## AlFe<sub>2</sub> [P-3m1, No. 164]
r2SCAN meta-GGA results
density: 6.24 g/cm³
E<sub>compound</sub> − E<sub>competing</sub> phases: 92 meV per atom
cohesive energy: 4.44 eV atom⁻¹
Fermi-level density of states: 0.93 per eV per atom

## GeSi4O(AsO4)6 [R-3], neutral O vacancy, O-rich
r2SCAN meta-GGA results
formation energy: 2.23 eV

## SnS with Na impurities at 10^19 cm⁻³, grown at 600 °C under conditions corresponding to 1 on a scale from anion-poor (0) to anion-rich (1)
r²SCAN results
log10 of the p-type carrier density in 1/cm³: 20.25
log10 of the number of compensating elementary charges per cm³: 14.3
log₁₀ of the solubility C<sub>sol</sub> in cm⁻³: 20.62
supersaturation of the dopant: -0.410 eV

## Ba<sub>3</sub>Bi<sub>5</sub>Mg<sub>6</sub>Sb [P31m, No. 157]
HSE06 hybrid DFT results
calculated minimum direct band gap: 1.25 eV
density: 5.64 g/cm³
E<sub>compound</sub> − E<sub>competing</sub> phases: 1 meV per atom

## Ba5W2O11 [Immm]
r²SCAN+rVV10 results
density: 7.03 g/cm³
E<sub>compound</sub> − E<sub>competing</sub> phases: 70 meV per atom
cohesive energy: 6.23 eV atom⁻¹

## Rh3PbGe2 [P6/mmm]
r2SCAN meta-GGA results
volume: 17.6 Å^3/atom

## As<sub>2</sub>NbRh<sub>2</sub>Sc(101) surface [P2<sub>1</sub>/m, No. 11]
PET-MAD, on structures that it relaxed and DFT didn't results
remark: on (101), nearest to As and Nb
MLIP activation barrier E<sub>a</sub> for N<sub>2</sub> dissociation from the gas phase at MLIP-optimized geometries: 1.30 eV
energy barrier for N<sub>2</sub>(ads) dissociation from a machine learning force field (MLFF), with structures optimised by the same model: 2.24 eV
N<sub>2</sub> dissociation TS energy from a machine-learning potential on structures it optimized: 1.30 eV
dissociative adsorption energy of N<sub>2</sub> with fragments on neighboring sites, relaxed and evaluated with a machine-learned potential: 0.13 eV

## B<sub>4</sub>N<sub>4</sub>SrTe(001) surface [P2<sub>1</sub>/m, No. 11]
r²SCAN+rVV10 results
specific surface energy: 0.15 J/m^2

## NbPtSi(011) surface [Pnma, No. 62]
r2SCAN meta-GGA results
specific surface energy: 2.25 J/m^2

## LiZnTa4O12 [Cmmm]
r2SCAN meta-GGA results
formation energy per atom: -2.74 eV atom⁻¹

## AgLaO<sub>2</sub> [R-3m, No. 166]
BEEF-vdW results
⟨γ⟩_Wulff: 0.57 J/m^2
area fraction of the dominant facet family in the Wulff shape: 86 %
flatness of the equilibrium crystal shape: 1
degree of elongation of the equilibrium particle shape: 1.54
5 nm particle formation energy: -2.153 eV atom⁻¹

## Ba<sub>3</sub>Pt<sub>2</sub> [P-3m1, No. 164]
r²SCAN+rVV10 results
formation energy per atom: -0.70 eV atom⁻¹